KAuO₂ in C2/m
functional: r2SCAN
absorption edge at α = 10 μm⁻¹: 3.251 eV
reflectivity at 589 nm: 15.63 %
refractive index at 589 nm: 2.307
imaginary refractive index (589 nm): 0.032
imaginary refractive index (193 nm): 1.230

RbKO in F4̄3m
functional: HSE06
absorption edge at α = 10 μm⁻¹: 4.259 eV
reflectivity at 589 nm: 7.343 %
refractive index at 589 nm: 1.743
imaginary refractive index (589 nm): 0.000
refractive index at 193 nm: 1.781
imaginary refractive index (193 nm): 0.074

YBiCu₂O₄ in P6̄m2, superlattice period 2 + 2
functional: HSE06
absorption edge at α = 10 μm⁻¹: 3.535 eV
reflectivity at 589 nm: 13.99 %
refractive index at 589 nm: 2.195
imaginary refractive index (589 nm): 0.000
refractive index at 193 nm: 2.018
imaginary refractive index (193 nm): 1.092

SnZnSe₂ in Pmmn
functional: HSE06
remark: doubtful
absorption edge at α = 10 μm⁻¹: 1.793 eV
imaginary refractive index (589 nm): 0.886

Sb₃O₄Br in P4/mmm
functional: HSE06
absorption edge at α = 10 μm⁻¹: 3.374 eV
reflectivity at 589 nm: 19.75 %
refractive index at 589 nm: 2.600
imaginary refractive index (589 nm): 0.000
refractive index at 193 nm: 2.479
imaginary refractive index (193 nm): 1.632

SrMg₂Bi₂ in I4/mmm
functional: HSE06
absorption edge at α = 10 μm⁻¹: 1.852 eV
reflectivity at 589 nm: 44.26 %
refractive index at 589 nm: 4.645
imaginary refractive index (589 nm): 1.210
refractive index at 193 nm: 0.848
imaginary refractive index (193 nm): 2.089

Sr₃Lu₂O₅Te in P4/mmm
functional: r²SCAN+rVV10
absorption edge at α = 10 μm⁻¹: 4.043 eV
reflectivity at 589 nm: 14.93 %
refractive index at 589 nm: 2.259
imaginary refractive index (589 nm): 0.000
refractive index at 193 nm: 2.197
imaginary refractive index (193 nm): 1.626

BiNbO4 in C2
functional: vdW-DF2
absorption edge at α = 10 μm⁻¹: 3.671 eV
reflectivity at 589 nm: 18.68 %
refractive index at 589 nm: 2.523
imaginary refractive index (589 nm): 0.000
refractive index at 193 nm: 1.996
imaginary refractive index (193 nm): 1.592

RbInF₂Cl₂ in P4/mmm
functional: r2SCAN
absorption edge at α = 10 μm⁻¹: 5.567 eV
reflectivity at 589 nm: 5.638 %
refractive index at 589 nm: 1.623
imaginary refractive index (589 nm): 0.000
refractive index at 193 nm: 1.833
imaginary refractive index (193 nm): 0.329

Rb₂CsIrO₆ in Fm3̄m
functional: PBEsol
remark: doubtful: two programs disagree under PBEsol
absorption edge at α = 10 μm⁻¹: 1.454 eV
reflectivity at 589 nm: 71.21 %
refractive index at 589 nm: 0.825
imaginary refractive index (589 nm): 2.852
refractive index at 193 nm: 1.675
imaginary refractive index (193 nm): 1.276

Na2PbOTe in P4/mmm
functional: HSE06
absorption edge at α = 10 μm⁻¹: 1.050 eV
reflectivity at 589 nm: 19.15 %
refractive index at 589 nm: 2.493
imaginary refractive index (589 nm): 0.364
refractive index at 193 nm: 1.352
imaginary refractive index (193 nm): 1.316

KPS₂ in P3̄m1
functional: revPBE0
absorption edge at α = 10 μm⁻¹: 2.700 eV
reflectivity at 589 nm: 31.55 %
refractive index at 589 nm: 3.563
imaginary refractive index (589 nm): 0.000
refractive index at 193 nm: 1.511
imaginary refractive index (193 nm): 2.840

K2TiTeO6 in Fm-3m
functional: DD-r²SCANH
absorption edge at α = 10 μm⁻¹: 4.715 eV
reflectivity at 589 nm: 12.51 %
refractive index at 589 nm: 2.095
imaginary refractive index (589 nm): 0.000
refractive index at 193 nm: 1.484
imaginary refractive index (193 nm): 1.176

CaAg₂Se₂ in I4/mmm
functional: HSE06
absorption edge at α = 10 μm⁻¹: 2.313 eV
reflectivity at 589 nm: 28.57 %
refractive index at 589 nm: 3.260
imaginary refractive index (589 nm): 0.328
refractive index at 193 nm: 1.835
imaginary refractive index (193 nm): 1.709

YAgF₄ in P4/mmm
functional: PBE0-1/3
absorption edge at α = 10 μm⁻¹: 9.428 eV
reflectivity at 589 nm: 3.839 %
refractive index at 589 nm: 1.487
imaginary refractive index (589 nm): 0.000
refractive index at 193 nm: 1.575
imaginary refractive index (193 nm): 0.000

Mg₅CdO₆ in P6̄m2
functional: r2SCAN
absorption edge at α = 10 μm⁻¹: 4.926 eV
reflectivity at 589 nm: 8.839 %
refractive index at 589 nm: 1.846
imaginary refractive index (589 nm): 0.003
refractive index at 193 nm: 1.872
imaginary refractive index (193 nm): 0.373

1T-SnSe₂
functional: HISS+SOC
absorption edge at α = 10 μm⁻¹: 2.271 eV
reflectivity at 589 nm: 32.52 %
refractive index at 589 nm: 3.647
imaginary refractive index (589 nm): 0.151
refractive index at 193 nm: 2.304
imaginary refractive index (193 nm): 2.668
observed: refractive index 2.88 (along c)

MgCd₃O₄ in I4/mmm
functional: r2SCAN
absorption edge at α = 10 μm⁻¹: 2.632 eV
reflectivity at 589 nm: 18.13 %
refractive index at 589 nm: 2.453
imaginary refractive index (589 nm): 0.247
refractive index at 193 nm: 1.872
imaginary refractive index (193 nm): 0.837

Sc3RbCu2O6 in C2/m
functional: r2SCAN
absorption edge at α = 10 μm⁻¹: 3.564 eV
reflectivity at 589 nm: 14.56 %
refractive index at 589 nm: 2.234
imaginary refractive index (589 nm): 0.000
refractive index at 193 nm: 2.078
imaginary refractive index (193 nm): 1.134

KSrSb in P4/nmm, constrained to the KCaSb lattice
functional: WC
absorption edge at α = 10 μm⁻¹: 1.980 eV
reflectivity at 589 nm: 31.98 %
refractive index at 589 nm: 3.485
imaginary refractive index (589 nm): 0.616
refractive index at 193 nm: 0.978
imaginary refractive index (193 nm): 0.971

BiCuO2 in P63/mmc
functional: CAM-B3LYP
absorption edge at α = 10 μm⁻¹: 6.724 eV
reflectivity at 589 nm: 11.14 %
refractive index at 589 nm: 2.002
imaginary refractive index (589 nm): 0.000
refractive index at 193 nm: 2.620
imaginary refractive index (193 nm): 0.077

alpha-AgGaO₂
functional: PBEsol
absorption edge at α = 10 μm⁻¹: 2.859 eV
reflectivity at 589 nm: 22.58 %
refractive index at 589 nm: 2.811
imaginary refractive index (589 nm): 0.015
refractive index at 193 nm: 1.297
imaginary refractive index (193 nm): 0.690

Sr₂MgSe₃ in Immm
functional: WC
absorption edge at α = 10 μm⁻¹: 3.080 eV
reflectivity at 589 nm: 23.63 %
refractive index at 589 nm: 2.891
imaginary refractive index (589 nm): 0.044
refractive index at 193 nm: 1.934
imaginary refractive index (193 nm): 1.929

Cs₂HgTe₂ in I4/mmm
functional: GW (G0W0 from PBEsol)
absorption edge at α = 10 μm⁻¹: 4.078 eV
reflectivity at 589 nm: 10.57 %
refractive index at 589 nm: 1.963
imaginary refractive index (589 nm): 0.000
refractive index at 193 nm: 1.405
imaginary refractive index (193 nm): 0.786

Ca₂MgSe₃ in Immm
functional: TASK
absorption edge at α = 10 μm⁻¹: 4.824 eV
reflectivity at 589 nm: 13.58 %
refractive index at 589 nm: 2.167
imaginary refractive index (589 nm): 0.000
refractive index at 193 nm: 2.647
imaginary refractive index (193 nm): 1.291

BeTe in P4₂/mnm
functional: TM
absorption edge at α = 10 μm⁻¹: 3.708 eV
reflectivity at 589 nm: 24.31 %
refractive index at 589 nm: 2.946
imaginary refractive index (589 nm): 0.000
refractive index at 193 nm: 1.583
imaginary refractive index (193 nm): 2.756
observed: BeTe (F-43m): refractive index 2.65 (at 589 nm)

Rb₂NaInCl₆ in Fm3̄m
functional: PBEsol
absorption edge at α = 10 μm⁻¹: 4.506 eV
reflectivity at 589 nm: 8.542 %
refractive index at 589 nm: 1.826
imaginary refractive index (589 nm): 0.000
refractive index at 193 nm: 2.603
imaginary refractive index (193 nm): 0.444

BaHfIrAl in F4̄3m
functional: SCAN
absorption edge at α = 10 μm⁻¹: 0.918 eV
reflectivity at 589 nm: 61.62 %
refractive index at 589 nm: 4.632
imaginary refractive index (589 nm): 4.069
refractive index at 193 nm: 1.690
imaginary refractive index (193 nm): 2.534

GaSb2O4Br in P4/mmm, on the lattice of InSb2O4Br
functional: PBEsol
absorption edge at α = 10 μm⁻¹: 2.708 eV
reflectivity at 589 nm: 25.21 %
refractive index at 589 nm: 3.014
imaginary refractive index (589 nm): 0.091
refractive index at 193 nm: 1.384
imaginary refractive index (193 nm): 1.722

MgSn₂S₂Se in I4/mmm
functional: r2SCAN
absorption edge at α = 10 μm⁻¹: 1.667 eV
reflectivity at 589 nm: 44.09 %
refractive index at 589 nm: 4.517
imaginary refractive index (589 nm): 1.370
refractive index at 193 nm: 1.691
imaginary refractive index (193 nm): 1.878

KBC in P63/mmc
functional: HSE06
absorption edge at α = 10 μm⁻¹: 1.812 eV
reflectivity at 589 nm: 41.87 %
refractive index at 589 nm: 3.447
imaginary refractive index (589 nm): 1.986
refractive index at 193 nm: 2.042
imaginary refractive index (193 nm): 0.973

Cs₂TiTeO₆ in Fm3̄m
functional: mBEEF
absorption edge at α = 10 μm⁻¹: 2.210 eV
reflectivity at 589 nm: 27.26 %
refractive index at 589 nm: 3.141
imaginary refractive index (589 nm): 0.351
refractive index at 193 nm: 2.033
imaginary refractive index (193 nm): 1.091